Calculated properties

- Mo(110) with 5.4 Cl per nm² on its terrace, etch step *MoCl2 + *Cl → MoCl3(g) (the Mo is an adatom, and takes Cl from the terrace), 1.12 nm² cell: transition-state theory on r2SCAN+rVV10 (remark: not checked against measurements; a structure isn't fully relaxed; the products lie above the transition state) log10[k(25 °C)/s⁻¹] for crossing the barrier -2.1, log10[k(250 °C)/s⁻¹] for crossing the barrier 4.5, log10[k(600 °C)/s⁻¹] for crossing the barrier 7.9